Simulation summary

- B3 Co10 Ti1 (space group Fm$\bar{3}$m): r²SCAN atomic volume 9.9 Å3/atom